mBJ gives Sr2AlNbO6 (space group P4/mmm) ([100] axis strained by +1.5%, remaining dimensions unchanged) a hole effective mass (harmonic mean over directions) of 1.450 m_0.